ZnBeTe<sub>2</sub> (Pmc2<sub>1</sub>, orthorhombic) (temperature: 300) was studied in Boltzmann equation in PET-MAD, on a structure that the potential relaxed and DFT didn't, where its relative coherence contribution to the lattice thermal conductivity at 300 K (BTE, machine-learned potential) equals 0.25 %, its fractional four-phonon scattering rate Γ<sub>4</sub>/Γ<sub>tot</sub> of heat-carrying phonons at 300 K from the Boltzmann transport equation (BTE) using an ML interatomic potential equals 8.9 %, its Λ<sub>50</sub> at 300 K (phonon BTE, MLIP) equals 219.0 nm, its lattice thermal conductivity κ<sub>a</sub> at 300 K (Boltzmann transport, ML potential) equals 19.75 W m⁻¹ K⁻¹, its lattice thermal conductivity κ<sub>b</sub> at 300 K from BTE calculations with an ML potential equals 16.50 W m⁻¹ K⁻¹ and its MLIP-based BTE lattice thermal conductivity along c at 300 K equals 16.65 W m⁻¹ K⁻¹.
Nb<sub>2</sub>CH (P3m1, trigonal) (spin-orbit: if heavy) was studied in r²SCAN, where its r2SCAN electron-phonon resistivity at 300 K in the lowest-resistivity direction, including any SOC correction equals 10.83 μΩ cm, its ratio of worst-direction to best-direction resistivity in r2SCAN, after any SOC correction equals 1.01, its ρ<sub>ph</sub>(77 K) from Ziman's formula (r2SCAN, with any SOC correction) equals 1.03 μΩ cm, its d ln ρ<sub>e</sub>-ph/dT at T = 300 K (r2SCAN, SOC-corrected where applicable) equals 0.431 % per K, its Drude relaxation time at 300 K (r2SCAN, with any spin-orbit correction) equals 14.7 fs and its ω<sub>p</sub> (r2SCAN + SOC correction, if any) equals 5.53 eV.
Within HSE06+D3, MgSbSe<sub>2</sub>Cl (P2<sub>1</sub>/m, monoclinic) is found to have a net magnetization of 0.00 μB per atom.
Within r²SCAN+U, Fe<sub>2</sub>Al<sub>2</sub>As<sub>2</sub>O<sub>9</sub> (Pbam, orthorhombic) is found to have a maximum local moment m<sub>max</sub> of 3.95 μ_B, a magnetisation μ<sub>0M</sub> of 0.00 T and a magnetic energy difference ΔE = E<sub>other</sub> − E<sub>FM</sub> (lowest-energy other order) of -15 meV per magnetic atom.
AlMoReO<sub>6</sub> (P4<sub>2</sub>nm, tetragonal) was studied in HSE, where its calculated direct band gap equals 0.13 eV.
Sr2PbTiO6 (P21/c) was studied in r²SCAN, averaged at 300 K, over all directions, where its avg. m<sub>h</sub>* equals 1.76 m₀.
ruthenium tetraphosphide (RuP<sub>4</sub>) (C2/c, monoclinic) (temperature: 600, bands: hse06, carriers: holes, doping: 19) was studied in AMSET without the carriers' screening of phonons (r²SCAN's bands fitted to HSE06's, with spin-orbit coupling), where its μ<sub>p</sub> at 600 K from AMSET equals 50 cm²/(V s), its μ<sub>h</sub> (AMSET, 600 K, second-best axis) equals 47 cm²/(V s), its Fröhlich scattering fraction for holes in the impurity-free crystal at 600 K equals 94 %, its polar optical phonon scattering rate of holes in the pure crystal at 600 K equals 35.5 per ps, its hole mobility at p = 10¹⁹ cm⁻³ and 600 K (AMSET) equals 35 cm²/(V s) and its p-type conductivity at p = 10¹⁹ cm⁻³ and 600 K (AMSET) equals 56 S/cm.
lithium vanadium disulfide (LiVS<sub>2</sub>) (C2/m, monoclinic) was studied in r²SCAN, where its modulus of elasticity in shear equals 47 GPa and its tensile modulus equals 115 GPa.